Simulation summary

Calculations on the etch step (*Ge)(*Si)SiCl2 + HCl(g) → (*Si)SiCl3 + *GeH (HCl breaking the Si-Ge back bond; once the site has reacted with 1 Cl2) on Si0.5Ge0.5(100)-(2×1), with one Cl on each dimer atom (1.22 nm² cell) with r2SCAN+rVV10 (remark: includes the strain of a crowded layer; one random arrangement of the alloy; other bonds change too) yield a zero-point energy correction to the reaction energy, from separated reactants to product of 0.03 eV.

With r2SCAN+rVV10, we obtain for the etch step *MoBr + *Br → MoBr2(g) (the Mo is an adatom, and takes Br from the terrace) on Mo(110) with 0.9 Br/nm² on the terrace (1.12 nm² cell) (remark: the initial surface has a lower form; the open-shell product is less sure) a zero-point contribution to ΔE_rxn to the separated products of -0.04 eV.

With r2SCAN+rVV10, we obtain for the reaction Si-OH + NH3 → Si-NH2 + H2O of one molecule with one Si-OH bond in amorphous SiO2 with one OH group per six Si atoms (Si36O75H6 model) (at one 1.61 Å bond picked for a low transition state, with the attacked Si bonded to 4 O, and the leaving O to 1 H and 1 Si at an angle of 125° to the bond) (remark: the glass is a bond-switching model) a ZPE correction to the reaction energy (relative to the free gas and the empty glass, by-product removed to the gas phase) of -0.04 eV.

With r2SCAN+rVV10, we obtain for the etch step (*Si)2SiH2 + H(g) → (*Si)SiH3 + *Si• (H• breaking the Si-Si back bond; once the site has reacted with 1 H2) on Si(111), with one H on each top Si atom (1.15 nm² cell) a zero-point energy correction to the reaction energy, from separated reactants to product of 0.19 eV.

With r2SCAN+rVV10, we obtain for the reaction H(g) + SiH3* → SiH2* + H2(g) (abstraction by a radical) at a surface Si atom on 4H-SiC(11-20) that is otherwise covered with H (a neighbouring C bears H, 1.07 nm² cell) a zero-point vibrational energy (ZPVE) correction to the reaction energy between separated reactants and separated products of 0.02 eV.

With r2SCAN+rVV10, we obtain for the reaction Zr-O + H2O → Zr-OH + H-O of one molecule with one Zr-O bond in amorphous phase of ZrO2 (at one 1.99 Å bond picked for a low transition state, with the attacked Zr bonded to 6 O, and the leaving O to 2 Zr at an angle of 119° to the bond) (remark: a learned potential made the glass; other bonds change too; the attacked bond doesn't fully break) a zero-point energy correction to the reaction energy (relative to the free gas and the empty glass) of 0.12 eV.

With r2SCAN+rVV10, we obtain for the etch step (*O)3ZrF + HF(g) + H2O(g) → (*O)2ZrF2···*OH + H2O(g) (HF adding across the Zr-O back bond, with H2O as the proton's relay; Zr in place of the reacting Si atom) on (101)-oriented α-cristobalite SiO2 with 4.9 single surface silanol groups per square nanometer (1.63 nm² cell) a zero-point contribution to ΔE_rxn from separated reactants to separated products of 0.11 eV.

With r2SCAN+rVV10, we obtain for the reaction 2 P (top layer) → P2(g) + a dimer vacancy (desorption of a group V dimer) at the two atoms of one dimer (bare P and bare P) on clean Ge(001)-2×1 (2.56 nm² cell) a ZPE(separated products) − ZPE(initial state) of -0.09 eV.

With r2SCAN+rVV10, we obtain for the etch step *Re + *F → ReF(g) (the Re is an adatom, and takes F from the terrace) on Re(0001) with 1.0 F/nm² on the terrace (1.05 nm² cell) (remark: the open-shell product is less sure) a zero-point contribution to ΔE_rxn to the separated products of -0.04 eV.

With r2SCAN+rVV10, we obtain for the reaction Mg(C5H5)2(g) + NH2* → NH(MgC5H5)* + C5H6(g) (exchange with a surface group; the two bonds swap partners) at a surface Ga atom on H-terminated Al0.25Ga0.75N(0001) apart from the reaction site (H on three top atoms in four, a neighbouring Ga bears H, 1.04 nm² cell) (remark: one random arrangement of the alloy; the surface rearranged as it relaxed) a zero-point vibrational energy (ZPVE) correction to the reaction energy between separated reactants and separated products of -0.07 eV.

With r2SCAN+rVV10, we obtain for the reaction Al-N + HCl → Al-Cl + H-N of one molecule with one Al-N bond in amorphous phase of AlN (at one 1.92 Å bond picked as typical, with the attacked Al bonded to 4 N, and the leaving N to 4 Al at angles of 102°, 106° and 124° to the bond) (remark: a learned potential made the glass; other bonds change too; the molecule falls apart with no barrier) a zero-point energy correction to the reaction energy (relative to the free gas and the empty glass) of 0.21 eV.

Calculations on the etch step *TiF + *F → TiF2(g) (the Ti is an adatom, and takes F from the terrace) on Ti(0001) with 0.8 F/nm² on the terrace (1.19 nm² cell) with r2SCAN+rVV10 (remark: r2SCAN+rVV10's magnetism here may be an artefact; the open-shell product is less sure) yield a zero-point contribution to ΔE_rxn to the separated products of -0.06 eV.

With r2SCAN+rVV10, we obtain for the reaction Cu(acac)2 → Cu(acac)* + acac* (dissociative adsorption) on bare Ir(111) (1.02 nm² cell) a zero-point energy correction to the reaction energy from the separated reactants to the product of -0.04 eV.

Calculations on the reaction Si-C + H2O → Si-OH + H-C of one molecule with one Si-C bond in amorphous SiBCN with 8% H (modelled as Si28B24N54C8H10) (at one 2.01 Å bond picked as typical, with the attacked Si bonded to 2 N and 2 C, and the leaving C to 4 Si at angles of 91°, 115° and 117° to the bond) with r2SCAN+rVV10 (remark: the glass is a bond-switching model; other bonds change too; this glass's gap and easiest reactions may be those of defects) yield a zero-point energy correction to the reaction energy (relative to the free gas and the empty glass) of 0.15 eV.

Calculations on the reaction Cl* + H* → HCl(g) (recombinative desorption) at neighbouring atoms of two dimers in one row (Si-Cl and Si-H) on otherwise clean Si(001)-2×1, with one As atom just under the site (2.36 nm² cell) with r2SCAN+rVV10 yield a ZPE(separated products) − ZPE(initial state) of -0.08 eV.

Calculations on the etch step *Ga + *OH + HF(g) + HF(g) → *Ga-F + HF(g) + H2O(g) (HF turning OH into H2O, with a second HF as the proton's relay) on GaN(10-10) surface with one OH on every surface Ga atom and one H on every surface N atom (0.99 nm² cell) with r2SCAN+rVV10 yield a zero-point contribution to ΔE_rxn from separated reactants to separated products of 0.01 eV.

With r2SCAN+rVV10, we obtain for the etch step Cl2(g) → 2 Cl (each on 1 Al and 2 Ni) (Cl2 breaking its Cl-Cl bond) on clean NiAl(110) (0.92 nm² cell) a zero-point energy correction to the reaction energy, from separated reactants to product of 0.03 eV.

With r2SCAN+rVV10, we obtain for the reaction H* + H* → H2(g) (recombinative desorption) at the two atoms of one dimer (Si-H and Si-H) on H-terminated Si(001)-(2×1) with one subsurface Sb atom directly below the reaction site (2.36 nm² cell) a ZPE(separated products) − ZPE(initial state) of -0.15 eV.

With r2SCAN+rVV10, we obtain for the reaction Si-O + H2O → Si-OH + H-O of one molecule with one Si-O bond in amorphous Al2SiO5 (at one 1.61 Å bond picked as typical, with the attacked Si bonded to 4 O, and the leaving O to 2 Si at an angle of 144° to the bond) (remark: a learned potential made the glass) a zero-point energy correction to the reaction energy (relative to the free gas and the empty glass) of 0.12 eV.

Calculations on the ligand transfer F* + SiCl4 → Cl* + SiFCl3, which hands Cl to a top Zr atom (originally bonded to 6 F) on (100) face of β-ZrF4 (1.54 nm² cell) with r2SCAN+rVV10 (remark: the product has a lower form) yield a zero-point vibrational energy correction to the overall reaction energy, separated reactants to separated products of 0.02 eV.

With r2SCAN+rVV10, we obtain for the reaction O-Hf(NMe2)3* + H2O → O-Hf(NMe2)2(OH)* + HNMe2 (co-reactant's ligand exchange; following O-H* + Hf(NMe2)4 → O-Hf(NMe2)3* + HNMe2; the grafted Hf is bonded to one O and one OH of the surface) on amorphous InGaZnO4 with a surface OH concentration of 6.9 per nm² (1.16 nm² cell) (remark: one patch of a glass that a learned potential made; other bonds change too) a zero-point vibrational energy (ZPVE) correction to the reaction energy between separated reactants and separated products of 0.15 eV.

With r2SCAN+rVV10, we obtain for the reaction Cl* + H* → HCl(g) (recombinative desorption) at neighbouring atoms of two dimers in one row (Ge-Cl and Ge-H) on otherwise bare Si0.75Ge0.25(001)-2×1 surface, biaxially strained by −1.0% to match the in-plane lattice of Si (2.36 nm² cell) (remark: one random arrangement of the alloy) a ZPE(separated products) − ZPE(initial state) of -0.06 eV.

With r2SCAN+rVV10, we obtain for the reaction Hf-O + H2O → Hf-OH + H-O of one molecule with one Hf-O bond in amorphous HfO2 (at one 2.2 Å bond picked as typical, with the attacked Hf bonded to 6 O, and the leaving O to 4 Hf at angles of 99°, 102° and 105° to the bond) (remark: a learned potential made the glass; other bonds change too; the attacked bond doesn't fully break) a zero-point energy correction to the reaction energy (relative to the free gas and the empty glass) of 0.09 eV.

Calculations on the reaction Nb-O + H2O → Nb-OH + H-O of one molecule with one Nb-O bond in amorphous Nb2O5 (at one 3.99 Å bond picked for a low transition state, with the attacked Nb bonded to 6 O, and the leaving O to 2 Nb at angles of 55° and 167° to the bond) with r2SCAN+rVV10 (remark: a learned potential made the glass; other bonds change too; the molecule splits at another bond first; the attacked bond doesn't fully break; counted from a lower form of the glass) yield a zero-point energy correction to the reaction energy (relative to the free gas and the empty glass) of 0.06 eV.

Calculations on the reaction Zr-O + H2O → Zr-OH + H-O of one molecule with one Zr-O bond in amorphous Zr2Al2O7 (at one 1.97 Å bond picked for a low product, with the attacked Zr bonded to 6 O, and the leaving O to 3 Zr at angles of 104° and 146° to the bond) with r2SCAN+rVV10 (remark: a learned potential made the glass; other bonds change too; the molecule splits at another bond first; the attacked bond doesn't fully break) yield a zero-point energy correction to the reaction energy (relative to the free gas and the empty glass) of 0.16 eV.

With r2SCAN+rVV10, we obtain for the reaction MoCl3* → MoCl2* + Cl* (further dissociation; following MoCl5 → MoCl4* + Cl* and then MoCl4* → MoCl3* + Cl*; the grafted Mo is bonded to four Ru of the surface) on bare Ru(0001) (1.01 nm² cell) (remark: other bonds change too; the initial surface has a lower form) a zero-point correction to ΔE_rxn of 0.02 eV.

With r2SCAN+rVV10, we obtain for the etch step (*Ge)2(*GeH)GeH + N2O(g) → (*Ge)(*GeH)GeH-O-*Ge + N2(g) (N2O inserting O into the Ge-Ge back bond) on Ge(100)-(2×1), with one H on each dimer atom (1.28 nm² cell) (remark: other bonds change too) a zero-point vibrational energy correction to the overall reaction energy, separated reactants to separated products of -0.06 eV.

With r2SCAN+rVV10, we obtain for the reaction Te (adatom) + As (top layer) → Te (top layer) + As (adatom) (an adatom's exchange into the top layer) on clean AlAs(110) (1.36 nm² cell) a zero-point correction to ΔE_rxn of 0.00 eV.

Calculations on the reaction Hf-O + HF → Hf-F + H-O of one molecule with one Hf-O bond in amorphous phase of Hf2Si2O5N2 (at one 1.96 Å bond picked for a low product, with the attacked Hf bonded to 6 O, and the leaving O to 2 Hf at an angle of 147° to the bond) with r2SCAN+rVV10 (remark: a learned potential made the glass; other bonds change too; the molecule splits at another bond first; the attacked bond doesn't fully break) yield a zero-point energy correction to the reaction energy (relative to the free gas and the empty glass) of 0.09 eV.

Calculations on the reaction Si-O + NH3 → Si-NH2 + H-O of one molecule with one Si-O bond in Si32C16O48H32 supercell representing OSG (SiCOH) with one CH2 bridge per three oxygen bridges (at one 1.64 Å bond picked as typical, with the attacked Si bonded to 2 O and 2 C, and the leaving O to 2 Si at an angle of 131° to the bond) with r2SCAN+rVV10 (remark: the glass is a bond-switching model; other bonds change too) yield a zero-point energy correction to the reaction energy (relative to the free gas and the empty glass) of 0.12 eV.

With r2SCAN+rVV10, we obtain for the reaction MoCl4* → MoCl3* + Cl* (further dissociation; following MoCl5 → MoCl4* + Cl*; the grafted Mo is bonded to three Cu of the surface) on bare Cu(111) (0.88 nm² cell) a zero-point correction to ΔE_rxn of -0.01 eV.

With r2SCAN+rVV10, we obtain for the reaction AsH2* + H* → AsH* + H2(g) (elimination from an adsorbed fragment; the group's H leaves with the other site's H) at a threefold atom at the trench's edge and the dimer atom that it bears (Ga-AsH2 and As-H) on otherwise bare β2(2×4)-reconstructed GaAs(001) surface (2.55 nm² cell) (remark: the path's product lies well above the lowest) a ZPE(separated products) − ZPE(initial state) of -0.17 eV.